crystal & case & theory & remark & isotropic 29Si hyperfine parameter at the most spin-polarized atom in charge state -1 [MHz] \\
\hline
O_i close to the Si(110)–SiO$_{2}$ boundary & 1.2 Å into Si from interface 2, 2 Si bonds at q = 0, 2 Si bonds at q = -2 & HSE06 hybrid DFT & one site in one model; its rebonding leaves an atom further out short of a bond; a charge may be bound only by the small cell; this method missed its lab check & -259.5 \\
a Si vacancy near the interface of Si4O5N2 on Si(001) & 3.3 Å into the Si from interface 2, at a site bonded to 4 Si & HSE06 hybrid DFT & one site in one model; the carrier is trapped on other atoms nearby; its rebonding leaves an atom further out short of a bond; a broken-symmetry spin state; this method missed its lab check & -531.1 \\